Computed values

Mg₄N₆NbTa (Cm) by GGA-PBEsol → transverse speed of sound in a polycrystal 2.991 km/s, elastic Debye temperature 424.1 K
Hf₃In₂Zn₂Zr (I4mm) by PET-OMAD-S (machine-learned potential) → transverse speed of sound in a polycrystal 2.124 km/s, elastic Debye temperature 263.8 K
B₄GaP₄Sb (I4̄) by r2SCAN meta-GGA → transverse speed of sound in a polycrystal 5.356 km/s, elastic Debye temperature 722.8 K
Cr₂FeIr₉ (P3̄m1) by MACE-MPA-0 (machine-learned potential) → transverse speed of sound in a polycrystal 3.446 km/s, elastic Debye temperature 471.6 K
SSc₂Se₂ (C2/m) by GGA-PBEsol → transverse speed of sound in a polycrystal 3.004 km/s, elastic Debye temperature 352.4 K
Ca₆FNPbSn (F4̄3m) by DFT-LDA → transverse speed of sound in a polycrystal 3.157 km/s, elastic Debye temperature 369.5 K
Ga₃NP₂ (Imm2) by GGA-PBEsol → transverse speed of sound in a polycrystal 3.648 km/s, elastic Debye temperature 471.1 K
Be₂HgMgTe₄ (P4̄2m) by GGA-PBEsol → transverse speed of sound in a polycrystal 1.939 km/s, elastic Debye temperature 213.9 K